KHg2MnCl8 [P-1] by r2SCAN+U+rVV10 -> E above hull 45 meV/atom, mass per unit volume 4.24 g cm⁻³, formation energy with SOC -1.155 eV per atom
Fe2RhGe [F-43m] by r2SCAN -> mean atomic volume 13 Å3/atom
ReCl6 [R-3] by r2SCAN+rVV10 -> nearest-neighbour bond length d(Re–Cl) 2.28 Å
HfNiRhPd [Pmmm] by r2SCAN -> mean atomic volume 15 Å3/atom
SrAg4As2 [P42/mnm] by r2SCAN -> CIE L* 76, a* -6, CIELAB b* 4, chroma in the CIE L*a*b* colour space 7
Ti3PdPt2ZnIn2 [Amm2] by r2SCAN -> formation enthalpy -0.7 eV per atom
Ca2TiPt4Si3 [P-4m2] by r2SCAN -> calcium 3d density of states at the Fermi energy per eV per calcium atom 0.36, titanium 3d density of states at the Fermi energy per eV per titanium atom 1.56, platinum 5d density of states at the Fermi energy per eV per platinum atom 0.43, silicon 3p density of states at the Fermi energy per eV per silicon atom 0.49
Ca2Fe2O5 [Pbam] by HSE06 -> calculated Eg 3.6 eV
PbRhTeO6 [P-31c] by r2SCAN -> net spin moment 0.0 μB per atom
Y2CrPt3Ge4 [P-4m2] by r2SCAN -> total DOS at the Fermi energy calculated with SOC 0.32 per eV per atom
Rb4Mg3MnF12 [Im-3m] by r2SCAN+U -> mean atomic volume 14 Å3/atom
Pb5Bi2Se2S6 [P-3m1] by r2SCAN+rVV10 -> 4p orbital population per Se atom (occupied states) 4.5, centre of gravity of the occupied Se 4p states with respect to the top of the valence band -2.52 eV, 3p orbital population per S atom (occupied states) 4.7, centre of gravity of the occupied S 3p states with respect to the top of the valence band -2.71 eV
La3Au2Zn3 [Cmcm] by r2SCAN -> 5d orbital population per La atom (occupied states) 2.5, centroid of the occupied La 5d PDOS (EF = 0) -2.03 eV, 4f orbital population per La atom (occupied states) 0.2, centroid of the occupied La 4f PDOS (EF = 0) -1.62 eV, 5d orbital population per Au atom (occupied states) 9.6, centroid of the occupied Au 5d PDOS (EF = 0) -5.03 eV
NaLaGa4 [P-6m2] by r2SCAN -> lanthanum 5d density of states at the Fermi energy per eV per lanthanum atom 0.073, lanthanum 4f density of states at the Fermi energy per eV per lanthanum atom 0.020, gallium 4s density of states at the Fermi energy per eV per gallium atom 0.011, gallium 4p density of states at the Fermi energy per eV per gallium atom 0.031
sillimanite (Al2SiO5) by r2SCAN -> main component Vzz of the EFG tensor at Si -1.72 ×10²¹ V/m², (Vxx − Vyy)/Vzz at the Si site 0.16
K4BaV6O18 [R3c] by r2SCAN -> nearest-neighbour bond length d(V–O) 1.64 Å, nearest-neighbour bond length d(K–O) 2.74 Å, nearest-neighbour bond length d(Ba–O) 2.77 Å
Cs3PdCl7 [P4/mbm] by r2SCAN+rVV10 -> calculated direct band gap 1.31 eV
half-Heusler FeZrTe by r2SCAN -> B0 148 GPa
Y4CoIn3 [P4/mmm] by r2SCAN -> unscreened plasma frequency 3.45 eV, rms electron group velocity at EF 5.64 ×10⁵ m/s, λ × ρ0 25.8 ×10⁻¹⁶ Ω m², minimum plasma frequency 1.74 eV, plasma frequency along the direction where it is highest 4.05 eV, resistivity scaling figure of merit ρλ for the best axis 19.4 ×10⁻¹⁶ Ω m²
Sr3AgIn3 [C2/m] by r2SCAN -> mean Bader charge on strontium atoms 1.32 e, mean Bader charge on silver atoms -0.94 e, mean Bader charge on indium atoms -1.01 e
Yb2CoRhO6 [C2/m] by r2SCAN+U -> formation enthalpy -2.3 eV per atom
MnPtGa [P-6m2] by r2SCAN -> calculated Eg (with SOC) 0.00 eV
CdClF [R-3m] by r2SCAN+rVV10 -> energy separation ΔE to the next valence band 0.00 eV
ScZrCSe [P63mc] by r2SCAN -> real relative permittivity (n² − k²) at 633 nm 9.2, imaginary relative permittivity (2nk) at 633 nm 9.6
Sr3PtBi2 [Pnma] by r2SCAN+rVV10 -> nearest-neighbour bond length d(Pt–Bi) 2.87 Å, nearest-neighbour bond length d(Sr–Pt) 3.17 Å
Zr2Ti3Al [P-62c] by r2SCAN -> 4d orbital population per Zr atom (occupied states) 3.2, centroid of the occupied Zr 4d PDOS (EF = 0) -1.35 eV, 3d orbital population per Ti atom (occupied states) 2.9, centroid of the occupied Ti 3d PDOS (EF = 0) -1.09 eV, 3p orbital population per Al atom (occupied states) 2.6, centroid of the occupied Al 3p PDOS (EF = 0) -2.22 eV
Sc2HfAu3 [Cmmm] by r2SCAN -> unscreened free-electron (Drude) plasma energy 5.15 eV, smallest eigenvalue of the unscreened plasma frequency tensor 4.86 eV, lowest plasmon energy 12.23 eV, Q_LSP (−ε′/ε″) at 633 nm 0.40, solar absorptivity of the opaque material 43 %, visible transmittance T_vis at a film thickness of 10 nm 53 %
Fe2AlGe [Fm-3m] by r2SCAN (remark: metallic, and in good metals electrons carry most of the heat) -> Pugh ratio (K/G) 1.10, longitudinal elastic wave velocity (vl) 5.98 km/s, sound velocity vT (shear mode) 3.83 km/s, mean sound speed 4.21 km/s, ΘD 551 K, κ_min 1.5 W/(m K)
Ba2LuCmO6 [Fm-3m] by r2SCAN -> barium 5d density of states at the Fermi energy per eV per barium atom 0.003, lutetium 5d density of states at the Fermi energy per eV per lutetium atom 0.10, lutetium 4f density of states at the Fermi energy per eV per lutetium atom 0.036, Cm 6d PDOS at EF (states/eV/Cm atom) 0.007, Cm 5f PDOS at EF (states/eV/Cm atom) 1.40, oxygen 2p density of states at the Fermi energy per eV per oxygen atom 0.23
Ba3La2YTe6 [C2/m] by r2SCAN+rVV10 -> elastic stiffness constant C11 76.6 GPa, elastic stiffness constant C12 22.9 GPa, elastic stiffness constant C13 36.9 GPa, elastic stiffness constant C22 76.8 GPa, elastic stiffness constant C23 36.9 GPa, elastic stiffness constant C33 67.4 GPa
TlSrInTe3 [Cmcm] by r2SCAN+rVV10 -> mean Bader basin volume V_Bader of Tl 32.7 Å3, mean Bader basin volume V_Bader of Sr 20.3 Å3, mean Bader basin volume V_Bader of In 23.1 Å3, mean Bader basin volume V_Bader of Te 47.0 Å3
Rb4Ag3F10 [I4/mmm] by r2SCAN -> spin polarization of the current -16 %